Computed values

When a (100) slab of Cu2MnSiS4 (I-42m) (d_slab = 5.3 Å) is calculated with GGA-PBEsol, the mean distance to the nearest neighbour is 2.175 Å, the distance between the film's outermost nuclei is 5.070 Å and the shortest distance between two atoms is 2.137 Å.
When a (010) slab of HgSbTeI (Cm) (d_slab = 10.6 Å) is calculated with HSE06, the mean distance to the nearest neighbour is 2.769 Å, the distance between the film's outermost nuclei is 8.918 Å and the shortest distance between two atoms is 2.661 Å.
When a (110) slab of HfMnIr2 (Fm-3m) (d_slab = 4.4 Å) is calculated with r²SCAN, the mean distance to the nearest neighbour is 2.619 Å, the distance between the film's outermost nuclei is 2.381 Å and the shortest distance between two atoms is 2.591 Å.
We ran GGA-PBEsol on a (10-10) slab of DyAgPb (P63mc) (d_slab = 4.1 Å) and found that its mean distance to the nearest neighbour is 2.920 Å, its distance between the film's outermost nuclei is 2.849 Å and its shortest distance between two atoms is 2.790 Å.